Calculated properties

GaRhS3 (Pnma) by r2SCAN → elastic constant (C44) 22.8 GPa, elastic constant (C55) 34.1 GPa, elastic constant (C66) 21.9 GPa
ordered RbBa0.5Sr0.5Br3 (P21/c) by r²SCAN+rVV10 → mean Bader charge (Rb) 0.86 e, mean Bader charge (Ba) 1.56 e, mean Bader charge (Sr) 1.59 e, mean Bader charge (Br) -0.81 e
Sr2PdAg3Ga4 (P-4m2) by r2SCAN → permittivity at 633 nm (ε1) -16, permittivity at 633 nm (ε2) 11
SrAu2In3 (C2/m) by r2SCAN → states at the Fermi level 0.38 per eV per atom
Tl2LaCeSe4 (P2/m) by r²SCAN+rVV10 → hole mass (along b) 34 m_e
Ca3Pd2Sn4 (C2/m) by r2SCAN → states at the Fermi level per eV per atom of its element (Ca 3d) 0.37, states at the Fermi level per eV per atom of its element (Pd 4d) 0.23, states at the Fermi level per eV per atom of its element (Sn 5s) 0.037, states at the Fermi level per eV per atom of its element (Sn 5p) 0.50
KBaUBr6 (P-31c) by r²SCAN+U → electron mass (in the ab plane) 11 m_e, electron mass (along c) 23 m_e
ordered Cs0.5Rb0.5GaBr4 (R-3) by r²SCAN + SOC → valence spin splitting 0.00 meV, valence spin splitting coefficient α 0.00 eV Å, conduction spin splitting 0.00 meV, conduction spin splitting coefficient α 0.00 eV Å